Computed values

Pb2Nb2O7 (space group C2/m) was studied in optPBE-vdW (remark: doubtful: it relaxed to a cell whose proportions differ from the given one's by over 8%; without LO-TO splitting), where its top optical phonon equals 836 cm⁻¹. Within MACE-MPA-0 (machine-learned potential), Cs2ZnF5 (cesium zinc fluoride) (space group P4/mmm) (under biaxial strain of +2% in the (001) plane) (remark: without LO-TO splitting) is found to have a top optical phonon of 431 cm⁻¹. Within PET-OMAD-S (machine-learned potential), Ag3Pd (space group Pm-3m) (remark: without LO-TO splitting) is found to have a top optical phonon of 190 cm⁻¹. Within rVV10, Ta2Se (tantalum selenide) (space group P4/nmm) (remark: without LO-TO splitting) is found to have a top optical phonon of 204 cm⁻¹. Within PET-OMat-S (machine-learned potential), SnSiGe2 (space group P3m1) (+4.5% uniaxial deformation along [1-100]) (remark: without LO-TO splitting) is found to have a top optical phonon of 366 cm⁻¹. Within SevenNet-0 (machine-learned potential), CuScAl4O8 (copper scandium aluminum oxide) (space group R3m) (remark: without LO-TO splitting) is found to have a top optical phonon of 739 cm⁻¹. Within PBEsol, intermetallic YLaAgCu (space group F-43m) (remark: without LO-TO splitting) is found to have a top optical phonon of 127 cm⁻¹. CuGa3P2Se2 (space group P-4m2) was studied in MACE-MPA-0 (machine-learned potential) (remark: without LO-TO splitting), where its top optical phonon equals 338 cm⁻¹. intermetallic Au2AgAl (space group P4/mmm) was studied in PBEsol (remark: without LO-TO splitting), where its top optical phonon equals 254 cm⁻¹. Pb3Sn2Se4Te (space group R3m) was studied in LDA (remark: without LO-TO splitting), where its top optical phonon equals 155 cm⁻¹. Within rVV10, stannous chloride (space group C2/m) (remark: without LO-TO splitting) is found to have a top optical phonon of 225 cm⁻¹. intermetallic ZrPdSn (space group P63mc) was studied in MACE-MPA-0 (machine-learned potential) (remark: without LO-TO splitting), where its top optical phonon equals 187 cm⁻¹. TiNbAu (space group P4/nmm) was studied in SevenNet-l3i5 (machine-learned potential) (remark: without LO-TO splitting), where its top optical phonon equals 210 cm⁻¹. La2AsN (space group P4/mmm) was studied in PBEsol (remark: without LO-TO splitting), where its top optical phonon equals 209 cm⁻¹. Within r2SCAN+D3(BJ), AlBiSe (aluminum bismuth selenide) (space group P21/m) (-2.4% uniaxial deformation along [010]) (remark: without LO-TO splitting) is found to have a top optical phonon of 399 cm⁻¹. Within HSE06, TaZrCrMo3 (space group R3m) (on the lattice of HfZrCrMo3) (remark: without LO-TO splitting) is found to have a top optical phonon of 335 cm⁻¹.